Relaxed structures from a DFT study of CH2CCH2 adsorbed on Si-terminated NiSi2(111) precovered with 2.6 Si per nm²

They can include metastable forms and reference structures, such as a clean host or a free molecule. Learned potentials proposed many of the starting structures, and made any amorphous part.

A slab (C3H4Ni36Si75), relaxed in rev-vdW-DF2 with the first 54 atoms held:
118
Lattice="11.5344 0 0 -5.7672 9.9891 0 0 0 27.5" pbc="T T F"
Si 0 2.22 6
Si 3.845 2.22 6
Si 7.69 2.22 6
Si -1.922 5.55 6
Si 1.922 5.55 6
Si 5.767 5.55 6
Si -3.845 8.879 6
Si 0 8.879 6
Si 3.845 8.879 6
Ni 1.922 1.11 6.785
Ni 5.767 1.11 6.785
Ni 9.612 1.11 6.785
Ni 0 4.44 6.785
Ni 3.845 4.44 6.785
Ni 7.69 4.44 6.785
Ni -1.922 7.769 6.785
Ni 1.922 7.769 6.785
Ni 5.767 7.769 6.785
Si 0 0 7.57
Si 3.845 0 7.57
Si 7.69 0 7.57
Si -1.922 3.33 7.57
Si 1.922 3.33 7.57
Si 5.767 3.33 7.57
Si -3.845 6.659 7.57
Si 0 6.659 7.57
Si 3.845 6.659 7.57
Si 1.922 1.11 9.139
Si 5.767 1.11 9.139
Si 9.612 1.11 9.139
Si 0 4.44 9.139
Si 3.845 4.44 9.139
Si 7.69 4.44 9.139
Si -1.922 7.769 9.139
Si 1.922 7.769 9.139
Si 5.767 7.769 9.139
Ni 0 0 9.924
Ni 3.845 0 9.924
Ni 7.69 0 9.924
Ni -1.922 3.33 9.924
Ni 1.922 3.33 9.924
Ni 5.767 3.33 9.924
Ni -3.845 6.659 9.924
Ni 0 6.659 9.924
Ni 3.845 6.659 9.924
Si 0 2.22 10.709
Si 3.845 2.22 10.709
Si 7.69 2.22 10.709
Si -1.922 5.55 10.709
Si 1.922 5.55 10.709
Si 5.767 5.55 10.709
Si -3.845 8.879 10.709
Si 0 8.879 10.709
Si 3.845 8.879 10.709
Si 1.954 3.311 12.287
Si 5.814 3.304 12.279
Si 9.615 3.313 12.283
Si -3.826 6.649 12.277
Si 0.016 6.664 12.283
Si 3.885 6.652 12.286
Si -5.741 9.957 12.286
Si -1.877 9.962 12.279
Si 1.959 9.968 12.272
Ni 0.01 2.191 13.015
Ni 3.896 2.19 13.022
Ni -1.923 5.55 13.046
Ni 1.952 5.555 13.016
Ni 7.716 2.178 13.078
Ni 5.807 5.52 13.062
Ni -3.799 8.86 13.062
Ni 0.049 8.877 13.078
Ni 3.874 8.862 13.073
Si 0.017 4.429 13.723
Si 1.954 1.103 13.784
Si 3.867 4.416 13.784
Si 5.811 7.744 13.846
Si 5.799 1.091 13.943
Si 9.639 1.085 13.903
Si 7.722 4.4 13.902
Si -1.872 7.761 13.902
Si 1.957 7.758 13.903
Si 0.001 2.188 15.399
Si 3.922 2.176 15.416
Si 1.95 5.564 15.399
Si 7.736 2.156 15.497
Si 5.835 5.502 15.459
Si -1.925 5.551 15.46
Si -3.77 8.845 15.459
Si 0.079 8.871 15.497
Si 3.892 8.852 15.476
Ni 0.026 4.424 15.943
Ni 1.955 1.152 16.035
Ni 3.825 4.391 16.035
Ni 5.845 7.725 16.119
Ni 9.685 1.073 16.233
Ni 7.738 4.373 16.204
Ni 1.991 7.724 16.233
Ni -1.841 7.76 16.204
Ni 5.776 1.104 16.297
Si 1.921 3.331 16.799
Si -1.814 3.322 17.039
Si -3.78 6.622 17.037
Si 0.06 6.568 17.04
Si 3.956 6.637 16.983
Si -5.693 9.905 16.983
Si 1.974 9.959 17.011
Si 5.77 3.361 17.078
Si -1.948 9.97 17.078
Si 1.867 0.613 18.334
Si -0.12 4.507 18.35
Si 4.248 4.737 18.335
C 1.583 3.527 18.727
C 1.38 2.164 19.402
C 2.656 4.392 19.399
H 0.314 1.963 19.613
H 2.297 5.418 19.593
H 1.901 2.123 20.372
H 2.946 3.974 20.376

A slab (C3H4Ni36Si75), relaxed in rev-vdW-DF2 with the first 54 atoms held:
118
Lattice="11.5344 0 0 -5.7672 9.9891 0 0 0 27.5" pbc="T T F"
Si 0 2.22 6
Si 3.845 2.22 6
Si 7.69 2.22 6
Si -1.922 5.55 6
Si 1.922 5.55 6
Si 5.767 5.55 6
Si -3.845 8.879 6
Si 0 8.879 6
Si 3.845 8.879 6
Ni 1.922 1.11 6.785
Ni 5.767 1.11 6.785
Ni 9.612 1.11 6.785
Ni 0 4.44 6.785
Ni 3.845 4.44 6.785
Ni 7.69 4.44 6.785
Ni -1.922 7.769 6.785
Ni 1.922 7.769 6.785
Ni 5.767 7.769 6.785
Si 0 0 7.57
Si 3.845 0 7.57
Si 7.69 0 7.57
Si -1.922 3.33 7.57
Si 1.922 3.33 7.57
Si 5.767 3.33 7.57
Si -3.845 6.659 7.57
Si 0 6.659 7.57
Si 3.845 6.659 7.57
Si 1.922 1.11 9.139
Si 5.767 1.11 9.139
Si 9.612 1.11 9.139
Si 0 4.44 9.139
Si 3.845 4.44 9.139
Si 7.69 4.44 9.139
Si -1.922 7.769 9.139
Si 1.922 7.769 9.139
Si 5.767 7.769 9.139
Ni 0 0 9.924
Ni 3.845 0 9.924
Ni 7.69 0 9.924
Ni -1.922 3.33 9.924
Ni 1.922 3.33 9.924
Ni 5.767 3.33 9.924
Ni -3.845 6.659 9.924
Ni 0 6.659 9.924
Ni 3.845 6.659 9.924
Si 0 2.22 10.709
Si 3.845 2.22 10.709
Si 7.69 2.22 10.709
Si -1.922 5.55 10.709
Si 1.922 5.55 10.709
Si 5.767 5.55 10.709
Si -3.845 8.879 10.709
Si 0 8.879 10.709
Si 3.845 8.879 10.709
Si -1.902 3.317 12.277
Si 1.962 3.309 12.277
Si 5.817 3.312 12.277
Si -3.829 6.65 12.284
Si 0.019 6.645 12.278
Si 3.892 6.654 12.279
Si -5.74 9.961 12.28
Si -1.89 9.955 12.283
Si 1.955 9.97 12.284
Ni 0.024 2.187 13.019
Ni 3.9 2.193 13.023
Ni 1.972 5.549 13.02
Ni 7.736 2.2 13.065
Ni -1.92 5.544 13.052
Ni 5.798 5.517 13.074
Ni 0.035 8.846 13.056
Ni -3.817 8.864 13.086
Ni 3.876 8.869 13.079
Si 0.032 4.425 13.741
Si 1.959 1.106 13.842
Si 5.815 1.081 13.842
Si 9.659 1.094 13.904
Si 3.871 4.415 13.858
Si 7.718 4.415 13.91
Si 5.795 7.742 13.876
Si -1.895 7.754 13.903
Si 1.965 7.75 13.888
Si 0.02 2.196 15.417
Si 3.942 2.195 15.39
Si 1.961 5.568 15.393
Si 7.769 2.18 15.477
Si -1.909 5.542 15.456
Si 5.81 5.488 15.491
Si 0.07 8.837 15.457
Si -3.791 8.89 15.512
Si 3.891 8.86 15.497
Ni 0.046 4.42 15.95
Ni 5.846 1.063 16.114
Ni 1.976 1.185 16.118
Ni 9.691 1.087 16.215
Ni 3.827 4.416 16.159
Ni 7.731 4.384 16.222
Ni 1.964 7.732 16.206
Ni 5.813 7.729 16.152
Ni -1.873 7.761 16.213
Si 3.885 6.641 16.942
Si 1.982 9.969 16.947
Si 3.938 0.004 16.99
Si 5.762 3.239 17.035
Si 1.874 3.422 17.045
Si -3.798 6.623 16.957
Si 0.032 6.566 17.04
Si -5.662 9.983 16.997
Si -1.799 3.342 17.062
Si 2.797 1.566 18.366
Si -0.001 4.482 18.408
Si 3.948 3.793 18.605
H -4.647 8.915 18.919
C -5.235 9.853 18.888
C 1.337 1.008 19.432
H 5.375 9.682 19.468
C 0.983 1.694 20.534
H 1.568 2.537 20.907
H 0.083 1.434 21.101
